DFT results

| compound | space group | method | shear modulus [GPa] | Young's modulus [GPa] |
|---|---|---|---|---|
| tetragonal LaAl11 | No. 141 | r2SCAN | 29 | 77 |